The (11-20) surface of RbPb2AsBr2 (space group P-6m2) (4.3 Å film) was studied in GGA-PBEsol, where its specific surface energy equals 0.23 J/m^2.
In the lab, Nb (Im-3m) shows a mean surface energy of 2.1 J/m² (high temperature, near melting point). A (111) slab of body-centered cubic Nb (6.7 Å film) was studied in GGA-PBEsol, where its specific surface energy equals 2.66 J/m^2.